First-principles data

formula & space group & method & result \\
\hline
NaCu$_2$VS$_4$ & P$\bar{4}$2m & DFT (r2SCAN) & formation energy -0.88 eV per atom \\
Co$_2$GeO$_6$ & C2/m & DFT (r2SCAN) & largest atomic moment 0.69 μB; magnetisation 0.00 T; lead of parallel spins over the best other order -17.9 meV per magnetic atom \\